DFT results

crystal, system, functional, remark, ⁹¹Zr anisotropic hyperfine coupling constant b (A∥ = a + 2b) [MHz]
monoclinic ZrO2, "interstitial F neighboring interstitial H (F_i–H_i), charge +1, spin 1/2, about C1 symmetry, nucleus: Zr with 7 O at 2.07 to 2.24 Å, 2.19 Å from the atom with the most spin", r2SCAN on HSE06 geometries, the isotropic part lacks core polarization; in a test radical the isotropic part was over 25% off the all-electron value, 0.62